Calculated properties

## Cl<sub>4</sub>PbRb<sub>2</sub> in C2/m, no. 12
DFT (r2SCAN) results
remark: doubtful
CBM effective mass: 0.81 m_e

## C<sub>20</sub>H<sub>16</sub> in P-1, no. 2, at 3 GPa
TPSS results
CBM effective mass: 3.61 m_e